crystal & symmetry & system & method & remark & result \\
\hline
ytterbium rhodium silicide & I4/mmm, #139 & neutral silicon antisite on the rhodium site, 25-atom simulation cell & GGA-PBEsol & - & density of states within about 0.4 eV of the Fermi energy 2.452 states/eV per atom \\
Ti4Nb12GaB15 & Fmm2 & - & r2SCAN-L & - & density of states within about 0.4 eV of the Fermi energy 0.308 states/eV per atom \\
Sc$_{2}$HfPt$_{9}$ & P4/mmm, #123 & neutral hafnium antisite on the scandium site, 24-atom simulation cell & r2SCAN-L & - & density of states within about 0.4 eV of the Fermi energy 0.467 states/eV per atom \\
Ru$_{2}$GaB & P2$_{1}$/m, #11 & zinc replacing gallium, 1-in-8 replacement & HSE & - & density of states within about 0.4 eV of the Fermi energy 0.229 states/eV per atom \\
LaIr$_{2}$Ge & I4$_{1}$/amd, #141 & - & GGA-PBEsol & - & density of states within about 0.4 eV of the Fermi energy 0.426 states/eV per atom \\
HfZrNb$_{2}$N$_{4}$ & P3m1, #156 & - & HSE & - & density of states within about 0.4 eV of the Fermi energy 0.178 states/eV per atom \\
NbMoS2Se2 & Pmm2 & neutral H interstitial, 24-atom cell & r2SCAN+D3(BJ) & - & density of states within about 0.4 eV of the Fermi energy 0.350 states/eV per atom \\
Sc$_{3}$Pt$_{7}$Si$_{4}$ & P$\bar{1}$, #2 & - & GGA-PBEsol & - & density of states within about 0.4 eV of the Fermi energy 0.460 states/eV per atom \\
NbAu$_{2}$ & P6/mmm, #191 & iron replacing gold, 1-in-18 replacement & HISS & - & density of states within about 0.4 eV of the Fermi energy 0.288 states/eV per atom; spin polarization near the Fermi level -20.92 %; maximum site-projected spin moment 3.471 μB \\
VNbMo$_{2}$O$_{10}$ & P4mm, #99 & - & GGA-PBEsol & - & density of states within about 0.4 eV of the Fermi energy 0.283 states/eV per atom; spin polarization near the Fermi level -1.82 %; maximum site-projected spin moment 0.409 μB \\
Si$_{6}$C$_{5}$Ge & Pm, #6 & phosphorus replacing carbon (site 5 of 5), P doping level: 5% & rMS-RPBEl & - & density of states within about 0.4 eV of the Fermi energy 0.104 states/eV per atom \\
Si$_{2}$GeSn & R$\bar{3}$m, #166 & boron replacing silicon (next to 3 Ge and 1 Sn), 1-in-16 replacement & GGA-PBEsol & - & density of states within about 0.4 eV of the Fermi energy 0.104 states/eV per atom \\
ScTiCo$_{2}$ & P4/mmm, #123 & yttrium replacing scandium, 1-in-8 replacement & BEEF-vdW & - & density of states within about 0.4 eV of the Fermi energy 0.755 states/eV per atom; spin polarization near the Fermi level 13.97 %; total spin moment m$_{s}$ of the cell 8.3 μB; maximum site-projected spin moment 0.735 μB \\
Mg$_{3}$Y$_{3}$AgCuZn & P3, #143 & indium replacing zinc, 1-in-6 replacement & GGA-PBEsol & - & density of states within about 0.4 eV of the Fermi energy 0.835 states/eV per atom \\
TiCl$_{2}$I & Cmcm, #63 & - & N12 & doubtful: the cell's symmetry or starting geometry may have kept it from a lower structure & density of states within about 0.4 eV of the Fermi energy 1.148 states/eV per atom; spin polarization near the Fermi level 15.46 %; maximum site-projected spin moment 0.131 μB \\
MgYZn$_{4}$ & P6/mmm, #191 & - & HSE & - & density of states within about 0.4 eV of the Fermi energy 0.406 states/eV per atom \\